Simulation summary

Crystal & Symmetry & Case & Functional & Result \\
\hline
Ga$_{2}$AlPAs$_{2}$ & P3m1 & - & PET-OMat-S (machine-learned potential) & Voigt–Reuss–Hill shear modulus 41.07 GPa; Young's modulus (Voigt–Reuss–Hill average) 102.1 GPa; second-order elastic constant C$_{11}$ 127.5 GPa; second-order elastic constant C$_{12}$ 39.22 GPa; second-order elastic constant C$_{13}$ 31.41 GPa; second-order elastic constant C$_{33}$ 137.8 GPa \\
Cd$_{2}$NiH$_{4}$ & Cmmm & - & r²SCAN & electronic density of states near the Fermi level (within about 0.4 eV) 0.098 states/eV per atom \\
ordered AuIn$_{0.5}$Ga$_{0.5}$O$_{2}$ & C2/m & uniaxial ε_[001] = -3%, ε$_{⊥}$ = 0 & rVV10+SOC & electronic density of states near the Fermi level (within about 0.2 eV) 0.125 states/eV per atom \\
Pt$_{6}$PbSb & P4/mmm & - & MACE-MPA-0 (machine-learned potential) & lowest optical phonon frequency at Γ (imaginary shown as negative) 47.76 cm-1 \\